DFT results

crystal, method, remark, result
rhodium adatom on aluminum (100), RPBE, "the same calculation in r2SCAN+rVV10 missed its lab check on barriers; the adatom is metastable, as it's lower once it enters or rearranges the surface; it may sink or react before it hops; the adatom is partly embedded, or the surface buckles under it", lowest hopping diffusion barrier 0.368 eV
a single Ge adatom on bare TiC(100), r²SCAN+rVV10, this method missed its lab check on barriers, lowest hopping diffusion barrier 0.136 eV
tantalum adatom on rhodium (100), r²SCAN+rVV10, "this method missed its lab check on barriers; the adatom is metastable, as it's lower once it enters or rearranges the surface; the program warned about an electronic state", lowest hopping diffusion barrier 1.372 eV; barrier for replacement of a surface-layer atom by the adatom (exchange process) 1.147 eV
tantalum adatom on niobium (100), RPBE, the same calculation in r2SCAN+rVV10 missed its lab check on barriers, lowest hopping diffusion barrier 0.925 eV